Bi6MgNb3O18 (P1), (100)-oriented surface, O-terminated, with O, Bi and MgO2 beneath, from the bulk band edges / r2SCAN meta-GGA / E_vac − E_CBM 6.1 eV
AgB3O5 (Pna21), (100) surface, ending in O over O and B, from the bulk band edges / r2SCAN meta-GGA / E_vac − E_CBM 5.3 eV
SrSeO3 (Pnma), (100)-oriented surface, O-terminated, with Se beneath, from the bulk band edges / r2SCAN meta-GGA / E_vac − E_CBM 1.5 eV
Cu4TiTe4 (I-42m), (112)-oriented surface, Ti-terminated, with 4 Te beneath, from the bulk band edges / r2SCAN meta-GGA / E_vac − E_CBM 3.2 eV
Ba2SiP2 (P2_1/c), (001)-oriented surface, Si-terminated, with Ba beneath, from the bulk band edges / r2SCAN+rVV10 / E_vac − E_CBM 2.4 eV
Ba4YSbO8 (Cmmm), (111)-oriented surface, O-terminated, with 2 Ba beneath, from the bulk band edges / r2SCAN meta-GGA / E_vac − E_CBM 0.2 eV
GaAl3O6 (R-3), (10-14)-oriented surface, terminated by 4 O, with GaAl3 beneath, from the bulk band edges / HSE06 hybrid DFT / E_vac − E_CBM 1.1 eV
BaZn2F6 (P-31m), (11-20)-oriented surface, terminated by 2 F, with F beneath, from the bulk band edges / r2SCAN meta-GGA / E_vac − E_CBM 2.4 eV
Ag2FeSnSe4 (Pmn2_1), (110)-oriented surface, FeSe-terminated, with Se beneath, from the bulk band edges / r2SCAN+rVV10 / E_vac − E_CBM 4.9 eV
WO3 (Pbcm), (010)-oriented surface, terminated by half a plane of O, with half a plane of O and W beneath, from the bulk band edges / HSE06 hybrid DFT / E_vac − E_CBM 5.9 eV [experiment: WO3 (P21/c): electron affinity = 6.4 eV]
Zn2SiO4 phase III, (210)-oriented surface, O-terminated, with Zn and O beneath, from the bulk band edges / r2SCAN meta-GGA / E_vac − E_CBM 4.3 eV
GeBr2F10 (P21/c), (011) surface, ending in F (out of 3 F) over F, Br, F, F, 2 F (out of 3 F) and BrF, from the bulk band edges / r2SCAN+rVV10 / E_vac − E_CBM 5.1 eV
fergusonite CeNbO4, (11-1)-oriented surface, O-terminated, with Nb beneath, from the bulk band edges / HSE06 hybrid DFT / E_vac − E_CBM 4.0 eV
Ba3ZnO4 (R-3c), (10-14) surface, ending in Ba over O, from the bulk band edges / HSE06 hybrid DFT / E_vac − E_CBM -0.4 eV
InGaAs2 (I-42d), (101) surface, ending in half a plane of As over Ga, from the bulk band edges / HSE06 hybrid DFT / E_vac − E_CBM 4.0 eV
SrZnTi2O6 (C2/c), (110)-oriented surface, O-terminated, with Sr beneath, from the bulk band edges / HSE06 hybrid DFT / E_vac − E_CBM 2.0 eV
NaMo6Cl13 (P-1), (100) surface, ending in Na over Cl, from the bulk band edges / r2SCAN+U+rVV10 / E_vac − E_CBM 3.8 eV
MgZn3S4 (Pm), (010)-oriented surface, Zn2S2-terminated, with MgZnS2 beneath, from the bulk band edges / r2SCAN meta-GGA / E_vac − E_CBM 3.6 eV
SiO2 (P6_222), (11-22)-oriented surface, O-terminated, with Si beneath, from the bulk band edges / r2SCAN meta-GGA / E_vac − E_CBM 2.8 eV [experiment: SiO2 (amorphous): electron affinity = 0.9 eV (300 K, approximate)]
Nd2Mn3Sb4S12 (P-1), (01-1)-oriented surface, S-terminated, with S beneath, from the bulk band edges / r2SCAN meta-GGA (remark: 4f levels left out) / E_vac − E_CBM 3.9 eV
melilite-type Ca2ZnSi2O7, (110)-oriented surface, Ca-terminated, with 2 O beneath, from the bulk band edges / r2SCAN meta-GGA / E_vac − E_CBM 1.5 eV
Fe2(SeO4)3 (P2_1/c), (010)-oriented surface, terminated by O (out of Se2O3), with 2 O, O, half a plane of Se, O, Se2O2 (out of Se2O3), O, 2 O, 2 Fe, O, 2 O, O, 2 Fe, 2 O, O, Se2O3, O, 2 O, O and 2 Se beneath, from the bulk band edges / r2SCAN+U / E_vac − E_CBM 7.3 eV
LuWO4 (P2/c), (11-1)-oriented surface, O-terminated, with 2 O beneath, from the bulk band edges / HSE06 hybrid DFT / E_vac − E_CBM 3.3 eV
langasite-type Ca3Al3NbSi2O14, (10-10)-oriented surface, O-terminated, with Ca beneath, from the bulk band edges / HSE06 hybrid DFT / E_vac − E_CBM 3.0 eV
CdZn2S3 (Cc), (101)-oriented surface, S-terminated, with CdZn2S beneath, from the bulk band edges / HSE06 hybrid DFT / E_vac − E_CBM 3.8 eV
SrCa3Te4 (Cmmm), (010)-oriented surface, SrCaTe2-terminated, with Ca2Te2 beneath, from the bulk band edges / r2SCAN+rVV10 / E_vac − E_CBM 2.6 eV
Mn2O(BO3) (P2_1/c), (10-1)-oriented surface, terminated by O (out of Mn2O3B), with Mn2O2B (out of Mn2O3B) and O beneath, from the bulk band edges / HSE06 hybrid DFT / E_vac − E_CBM 3.1 eV
LaZnPO (P4/nmm), (102)-oriented surface, ZnO-terminated, with P beneath, from the bulk band edges / r2SCAN meta-GGA / E_vac − E_CBM 3.1 eV
ZnFeIrO6 (P-31c), (0001) surface, ending in 3 O over FeIr, from the bulk band edges / HSE06 hybrid DFT / E_vac − E_CBM 6.9 eV
Ge2TeSe (Pmc2_1), (100)-oriented surface, terminated by half a plane of GeTe, with GeSe beneath, from the bulk band edges / HSE06 hybrid DFT / E_vac − E_CBM 4.1 eV
AgCrF7 (Pnma), (001)-oriented surface, terminated by 2 F (out of CrF2), with F, Cr (out of CrF2), F, 2 F, F, Ag, Ag, F, 2 F, F, CrF2, F, F and CrF2 beneath, from the bulk band edges / HSE06 hybrid DFT / E_vac − E_CBM 8.1 eV
NaAg3O2 (Ibam), (011)-oriented surface, terminated by half a plane of Na, with O beneath, from the bulk band edges / HSE06 hybrid DFT / E_vac − E_CBM 2.6 eV